compound	symmetry	functional	remark	mixing enthalpy with respect to Fm-3m PbSe and Fm-3m SnSe [meV per atom]
SnPbSe₂	P4/mmm, #123	AM05	doubtful: the cell and its end members may not have kept one structure	7.746
SnPb3Se4	Pm-3m	DFT (LDA)	doubtful: the cell and its end members may not have kept one structure	2.756